Simulation summary

AgTlSnCl5F in P1 was studied in optB88-vdW, where its mixing energy relative to AgTlSnF6 and AgTlSnCl6 in the P312 structure equals -18.87 meV per atom.